First-principles data

formula; space group; system; functional; remark; result
monoclinic hafnium dioxide; P2₁/c; arsenic dopant on an oxygen site, charge +2, spin 1/2, on the O site with 3 Hf at a mean 2.08 Å, about C1 symmetry, nucleus: O with 1 As at 1.91 Å and 3 Hf at 2.19 to 2.21 Å, 1.91 Å from the atom with the most spin; DD-PBE0 on HSE06 geometries; this charge is never the stable one; "isotropic hyperfine interaction with the oxygen-17 nucleus -21.4 MHz; ¹⁷O axial hyperfine parameter b with A∥ = a + 2b -10.5 MHz; nuclear quadrupole coupling constant of ¹⁷O -4.41 MHz; ∫(ρ↑ − ρ↓) dV over the atom's Voronoi cell 0.061 electrons"
alpha-quartz silicon dioxide; -; beryllium dopant on a silicon site, charge -1, spin 1/2, about C1 symmetry, nucleus: O with 1 Si at 1.62 Å and 1 Be at 1.64 Å, 2.27 Å from the atom with the most spin; r²SCAN on HSE06 geometries; in a test radical the isotropic part was over 25% off the all-electron value; "isotropic hyperfine interaction with the oxygen-17 nucleus -79.1 MHz; ¹⁷O axial hyperfine parameter b with A∥ = a + 2b -72.5 MHz"